Simulation summary

Calculations on the gas-phase protolysis MoCl5 + (CH3)3CNH2 → Mo((CH3)3CNH)Cl4 + HCl with r2SCAN-D4//ωB97X-D3(BJ) (remark: the same calculation in ωB97M-V missed its lab check on activation energies) yield an activation enthalpy ΔH‡ at 298 K for the doublet pathway from isolated reactants of 6.5 kJ mol⁻¹. With PBE0-D3(BJ)//ωB97X-D3(BJ), we obtain for the gas-phase reaction HfCp2Cl2 + Si(OH)2(OSiH3)2 → Hf(OSi(OH)(OSiH3)2)Cp2Cl + HCl (second reactant: a molecular model of a geminal silanol; surface modeled: silica) (remark: not checked against measurements; the saddle lies below the separated products) an activation enthalpy at 298 K relative to the separated reactants on the singlet surface of -15.8 kJ mol⁻¹. With CCSD(T)//ωB97M-V, we obtain for the gas-phase reaction BMe2(nPr) → BHMe2 + propene (remark: the same calculation in ωB97M-V missed its lab check) a single-step barrier height in enthalpy at 298 K of 131.4 kJ mol⁻¹. Calculations on the gas-phase reaction RhCp(chd) + H2 → RhH(chd) + CpH (chd: 1,3-cyclohexadiene) with ωB97M(2)//PBE0-D3(BJ) (remark: not checked against measurements; the saddle lies below the separated products; oxidative addition wasn't searched) yield a ΔH^‡ at 298 K for one step, referenced to isolated reactants of 187.3 kJ mol⁻¹.